First-principles data

## Rh(110) slab with a single Hf-for-Rh substitution at 4.0 Å depth
rev-vdW-DF2 results
height of Hf above the clean surface's top atoms: -3.86 Å
displacement of Hf from the lattice site: 0.09 Å
distance from Hf to the nearest Rh: 2.69 Å
Bader charge of Hf: 1.58 e
largest displacement of a host atom: 0.11 Å

## Hf_Mo in MoSi₂(112) (tetragonal, Si-terminated, site depth 5.0 Å)
rev-vdW-DF2 results
height of Hf above the clean surface's top atoms: -5.00 Å
displacement of Hf from the lattice site: 0.04 Å
distance from Hf to the nearest Si: 2.64 Å
distance from Hf to the nearest Mo: 3.21 Å
Bader charge of Hf: 1.13 e
largest displacement of a host atom: 0.12 Å

## Hf_W in WSi₂(112) (tetragonal, Si-terminated, site depth 5.1 Å)
rev-vdW-DF2 results
height of Hf above the clean surface's top atoms: -5.07 Å
displacement of Hf from the lattice site: 0.04 Å
distance from Hf to the nearest Si: 2.66 Å
distance from Hf to the nearest W: 3.20 Å
Bader charge of Hf: 1.17 e
largest displacement of a host atom: 0.14 Å

## Hf in place of one Ir atom 4.4 Å below the Al/Ir-terminated IrAl(110) surface
rev-vdW-DF2 results
height of Hf above the clean surface's top atoms: -4.23 Å
displacement of Hf from the lattice site: 0.20 Å
distance from Hf to the nearest Ir: 2.77 Å
distance from Hf to the nearest Al: 2.77 Å
Bader charge of Hf: 1.31 e
largest displacement of a host atom: 0.31 Å